rev-vdW-DF2 gives rhombohedral ScCl3 (space group No. 148) (remark: has imaginary modes) a shortest Cl-Cl interatomic distance of 3.370 Å and a nearest Cl–Sc separation of 2.492 Å.
rev-vdW-DF2 predicts that tolbachite (CuCl2) (remark: open d shells are described poorly without a U) has a shortest Cl-Cl interatomic distance of 3.146 Å, a nearest Cl–Cu separation of 2.289 Å and a shortest Cu-Cu interatomic distance of 3.326 Å.
rev-vdW-DF2 predicts that trigonal MoCl4 (space group No. 162) (remark: has imaginary modes; open d shells are described poorly without a U) has a shortest Cl-Cl interatomic distance of 3.049 Å, a nearest Cl–Mo separation of 2.287 Å and a shortest Mo-Mo interatomic distance of 3.201 Å.
rev-vdW-DF2 predicts that VCl2 (space group C2/m) (remark: open d shells are described poorly without a U) has a shortest Cl-Cl interatomic distance of 3.373 Å and a nearest Cl–V separation of 2.457 Å.
rev-vdW-DF2 gives tetragonal WOCl3 (space group No. 136) (remark: has imaginary modes) a shortest Cl-Cl interatomic distance of 3.179 Å, a nearest Cl–O separation of 3.023 Å, a nearest Cl–W separation of 2.315 Å, a shortest O-O interatomic distance of 2.751 Å, a nearest O–W separation of 1.887 Å and a shortest W-W interatomic distance of 2.994 Å.